Computed values

r²SCAN run on VZn3/aluminum nitride (000-1) Schottky contact finished: areal energy density of the interface = 1.60 J m⁻²
r²SCAN+rVV10 run on Nb(110) on ZrO2(−111) (baddeleyite structure) (remark: this method failed a lab check: a work of adhesion's change between two substrates) finished: interface separation energy = 2.00 J m⁻², work of adhesion Wad (at most 2γ_metal) = 2.00 J m⁻², contact angle (CA) = 101 degrees
r²SCAN run on amorphous zirconia covered by crystalline NiRu (remark: a learned potential made the glass) finished: work function Φ of the detached electrode = 4.991 eV, W_sep (unrelaxed) = 1.397 J m⁻²
r²SCAN run on amorphous Hf0.8Sr0.2O1.1N0.47/gallium nitride stack (remark: a learned potential made the glass) finished: density ρ of the insulating film = 8.216 g/cc, ion-clamped dielectric constant of the insulator = 4.522